β-Cr2N: calculated and measured properties

Lattice constant c. Calculations give 4.358 Å with GGA-PBEsol and 4.38 Å with r²SCAN. In the lab it is 4.438 Å (hexagonal close-packed, N superlattice, Cr-rich end of homogeneity range).

Formation energy. Calculations give -0.245 eV/atom with SCAN+rVV10, -0.522 eV/atom with GGA-PBE, -0.423 eV/atom with MACE-MPA-0 (machine-learned potential), -0.439 eV/atom with OFR2, 0.41 eV/atom with HSE, -0.252 eV/atom with r²SCAN, -0.097 eV/atom with MS-B86bl, -0.697 eV/atom with LDA, -0.443 eV/atom with PET-OMat-S (machine-learned potential), -0.393 eV/atom with RPA@r2SCAN, -0.536 eV/atom with GGA-PBEsol and -0.309 eV/atom with r2SCAN+rVV10. In the lab it is -30.8 kcal/mol, or -0.445 eV/atom (formation enthalpy, 298.15 K, combustion calorimetry), -26.3 kcal/mol, or -0.38 eV/atom (formation enthalpy, 298 K), -25.2 kcal/mol, or -0.364 eV/atom (formation enthalpy, hexagonal) and -25.6 kcal/mol, or -0.37 eV/atom (formation enthalpy, 298 K).

Young's modulus. Calculations give 405 GPa with HSE, 291.4 GPa with MACE-MPA-0 (machine-learned potential), 391.2 GPa with r²SCAN, 317 GPa with GGA-PBE and 404.4 GPa with GGA-PBEsol. Measurements give 313.8 GPa (hexagonal).

Cohesive energy. Calculations give 4.9 eV/atom with GGA-PBE. Experiment gives 4.78 eV per atom (hexagonal, atomization enthalpy at 298 K, thermochemical cycle).

Density. Calculations give 6.68 g/cm³ with GGA-PBE, 6.99 g/cm³ with GGA-PBEsol and 6.896 g/cm³ with r²SCAN. In the lab it is 6.51 g/cm³ (X-ray density).

Bulk modulus. Calculations give 315.8 GPa with GGA-PBEsol, 203 GPa with GGA-PBE, 311.3 GPa with r²SCAN, 332 GPa with HSE and 265 GPa with MACE-MPA-0 (machine-learned potential). Measurements give 275 GPa.